DFT results

GGA-PBEsol gives PdCrO2 (space group C2/m) an atomic volume of 10.8 A^3/atom.
GFN1-xTB (tight binding) gives W3MoS2Se6 (space group P3m1) (uniaxial [11-20] strain of +2.4%) an effective mass of electrons of 0.63 mₑ.
GGA-PBE gives Pb2Zn2SeTe3 (space group R3m) an atomic volume of 35.9 A^3/atom.
GGA-PBEsol gives Pb2ZrSnO6 (space group I4/m) an effective mass of electrons of 0.30 mₑ.
GGA-PBEsol gives anti-K2NiF4-type Sr4Sb2O an elastic stiffness constant C13 of 23.97 GPa, an elastic stiffness constant C33 of 79.61 GPa, an elastic stiffness constant C44 of 24.85 GPa, a Hill-averaged Poisson ratio of 0.230, a longitudinal sound velocity vl (polycrystalline) of 4.184 km s⁻¹ and an isotropic aggregate VS of 2.476 km s⁻¹.
RPBE gives rock-salt LiCl (space group Fm-3m) (at 4.5 GPa) an effective mass of electrons of 0.43 mₑ.
PW91 predicts that Nb5MoC3B3 (space group P3m1) (P = 5 GPa) has a D(E) averaged from about 0.4 eV below to about 0.4 eV above EF of 0.434 states/eV per atom.
GGA-PBEsol gives HgZnSe2 (space group R3m) (remark: without LO-TO splitting) a highest phonon wavenumber at q = 0 (without LO–TO splitting) of 210 cm⁻¹.